DFT results

At the r2SCAN+rVV10 level, C7H4CdN4O3 (space group P2_1/c) shows a nitrogen 2p occupation number per atom of 3.6, a centre of gravity of the occupied N 2p states with respect to the top of the valence band of -4.59 eV, a hydrogen 1s occupation number per atom of 0.7 and a centre of gravity of the occupied H 1s states with respect to the top of the valence band of -6.18 eV.
According to r²SCAN, AlGaY4 (space group C2/c) has an yttrium 4d occupation number per atom of 2.0, a centroid of the occupied Y 4d PDOS (EF = 0) of -1.25 eV, a gallium 4s occupation number per atom of 1.1, a centroid of the occupied Ga 4s PDOS (EF = 0) of -6.21 eV, a gallium 4p occupation number per atom of 2.5 and a centroid of the occupied Ga 4p PDOS (EF = 0) of -1.66 eV.
At the r²SCAN level, F4MgSn (space group P-1) shows a tin 5s occupation number per atom of 1.7, a centre of gravity of the occupied Sn 5s states with respect to the top of the valence band of -3.40 eV, a tin 5p occupation number per atom of 0.9, a centre of gravity of the occupied Sn 5p states with respect to the top of the valence band of -3.96 eV, a fluorine 2p occupation number per atom of 5.7 and a centre of gravity of the occupied F 2p states with respect to the top of the valence band of -4.05 eV.
At the r²SCAN level, Cs2RbGaF6 (space group Fm-3m) shows a cesium 5p occupation number per atom of 5.9, a centre of gravity of the occupied Cs 5p states with respect to the top of the valence band of -4.55 eV, a rubidium 4p occupation number per atom of 6.0, a centre of gravity of the occupied Rb 4p states with respect to the top of the valence band of -6.83 eV, a gallium 4s occupation number per atom of 0.4 and a centre of gravity of the occupied Ga 4s states with respect to the top of the valence band of -4.02 eV.
At the r²SCAN level, InPt2SbZr2 (space group I-42d) shows a zirconium 4d occupation number per atom of 3.0, a centre of gravity of the occupied Zr 4d states with respect to the top of the valence band of -2.20 eV, a platinum 5d occupation number per atom of 8.9, a centre of gravity of the occupied Pt 5d states with respect to the top of the valence band of -3.83 eV, an indium 5s occupation number per atom of 1.2 and a centre of gravity of the occupied In 5s states with respect to the top of the valence band of -5.75 eV.
According to r²SCAN, Pd4Sc4Y5 (space group I4/m) has an yttrium 4d occupation number per atom of 2.0, a centroid of the occupied Y 4d PDOS (EF = 0) of -1.63 eV, a scandium 3d occupation number per atom of 1.8, a centroid of the occupied Sc 3d PDOS (EF = 0) of -1.28 eV, a palladium 4d occupation number per atom of 9.3 and a centroid of the occupied Pd 4d PDOS (EF = 0) of -3.59 eV.
At the r²SCAN level, Co2Ga9Sc3 (space group Immm) shows a gallium 4p occupation number per atom of 2.3 and a centroid of the occupied Ga 4p PDOS (EF = 0) of -3.98 eV.
At the r2SCAN+rVV10 level, C12H8AgF3N2O4S (space group P-1) shows a nitrogen 2p occupation number per atom of 3.6, a centre of gravity of the occupied N 2p states with respect to the top of the valence band of -4.91 eV, a hydrogen 1s occupation number per atom of 0.7, a centre of gravity of the occupied H 1s states with respect to the top of the valence band of -6.26 eV, a sulfur 3p occupation number per atom of 1.4 and a centre of gravity of the occupied S 3p states with respect to the top of the valence band of -6.89 eV.
According to r2SCAN+rVV10, CsRbRu2S4 (space group Cm) has a cesium 5p occupation number per atom of 6.0, a centre of gravity of the occupied Cs 5p states with respect to the top of the valence band of -8.79 eV, a rubidium 4p occupation number per atom of 6.0, a centre of gravity of the occupied Rb 4p states with respect to the top of the valence band of -11.61 eV, a ruthenium 4d occupation number per atom of 6.9 and a centre of gravity of the occupied Ru 4d states with respect to the top of the valence band of -3.28 eV.
According to r2SCAN+U, Al2CeGdO6 (space group Imm2) has a cerium 5d occupation number per atom of 1.2, a centre of gravity of the occupied Ce 5d states with respect to the top of the valence band of -5.23 eV, a cerium 4f occupation number per atom of 1.2, a centre of gravity of the occupied Ce 4f states with respect to the top of the valence band of -0.40 eV, a gadolinium 5d occupation number per atom of 1.2 and a centre of gravity of the occupied Gd 5d states with respect to the top of the valence band of -5.15 eV.
According to r2SCAN+rVV10, C7H5AgN4 (space group P2_1/c) has a hydrogen 1s occupation number per atom of 0.7 and a centre of gravity of the occupied H 1s states with respect to the top of the valence band of -5.70 eV.
According to r²SCAN, Pd7Pt5 (space group C2/m) has a palladium 4d occupation number per atom of 9.2, a centroid of the occupied Pd 4d PDOS (EF = 0) of -2.73 eV, a platinum 5d occupation number per atom of 8.9 and a centroid of the occupied Pt 5d PDOS (EF = 0) of -3.07 eV.